DFT results

PBEsol gives AgOF(010) (space group #12) (4.8 Å film) an E$_{vac}$ − E$_{CBM}$ of 5.6 eV.

rVV10 gives an atomically thin sheet of ZrSnS$_{3}$Se (space group #31) (3 layers) (remark: doubtful) an E$_{vac}$ − E$_{CBM}$ of 6.3 eV.

HISS+SOC gives double perovskite Ba$_{2}$CdTeO$_{6}$(110) (5.9 Å film) an E$_{vac}$ − E$_{CBM}$ of 3.9 eV.

PBEsol gives the (10-10) surface of Cs2CaCdI6 (space group P-3m1) (7.1 Å film) an E$_{vac}$ − E$_{CBM}$ of 2.8 eV.